Simulation summary

[DFT-r2SCAN] KNaThF6 (P-3), (0001) surface, ending in K over 3 F: surface energy per unit area = 0.21 J/m^2
[DFT-r2SCAN] Zr4N3 (C2/m, #12), (001) face, Zr-terminated, with N, Zr and N beneath: E_vac − E_F = 3.37 eV